| Formula | System | Functional | Remark | Energy relative to the wurtzite phase [meV per formula unit] |
|---|---|---|---|---|
| Ca/Sn co-doped zinc-blende GaN (4.17% Ca and 4.17% Sn, as fractions of cation sites) | stress-free, Ga₄₄Ca₂Sn₂N₄₈ SQS supercell, one configuration | HSE06 on r2SCAN+rVV10 geometries | not checked against measurements | 33.7 |
| vacancy-compensated Hf-doped rocksalt Zn₀.₆₇Mg₀.₃₃O (Hf on 4.17% and vacancies on 4.17% of all cation sites) | stress-free, Zn₂₈Mg₁₆Hf₂O₄₈ SQS supercell, one configuration | HSE06 on r2SCAN+rVV10 geometries | the same calculation in r2SCAN+rVV10 missed its lab check | 51.2 |
| zinc blende Al0.67Sc0.33N with C on 4.17% of the anion sites and O on 4.17% of the anion sites | stress-free, Al₃₂Sc₁₆C₂N₄₄O₂ SQS supercell, one configuration | DFT-PBEsol | not checked against measurements | 116.3 |
| Mg-Mo co-doped h-BN-like AlN (37.5% Mg, 12.5% Mo of cation sites), constrained to be planar | stress-free, Al₂₄Mg₁₈Mo₆N₄₈ SQS supercell, one configuration | DFT-r2SCAN | not checked against measurements; an electronic state is unsure; a structure has almost no gap, so the k-mesh may be too coarse; a structure wasn't relaxed in its final electronic state; sensitive to the k-mesh or electronic state | 24.4 |
| Zn/Sn co-doped zinc-blende GaN (4.17% Zn and 4.17% Sn, as fractions of cation sites) | stress-free, Ga₄₄Zn₂Sn₂N₄₈ SQS supercell, one configuration | DFT-PBEsol | not checked against measurements | 18.1 |
| zinc blende BeO with Mg on 50% of the cation sites | stress-free, one quasi-random Be24Mg24O48 cell | r2SCAN+rVV10 | not checked against measurements | 75.3 |
| Nd-substituted AlN in the layered hexagonal phase, kept flat, with Nd at 4.17% cation-site occupancy | stress-free, Al₄₆Nd₂N₄₈ SQS supercell, one configuration | DFT (LDA) | not checked against measurements | 210.7 |
| Mg-V co-doped h-BN-like AlN (25% Mg, 12.5% V of cation sites), constrained to be planar | stress-free, Al₃₀Mg₁₂V₆N₄₈ SQS supercell, one configuration | DFT-PBEsol | not checked against measurements | 41.2 |
| rock salt AlN with Be on 12.5% of the cation sites and Ti on 12.5% of the cation sites | stress-free, one quasi-random Al36Be6Ti6N48 cell | DFT (LDA) | the same calculation in r2SCAN+rVV10 missed its lab check | 127.1 |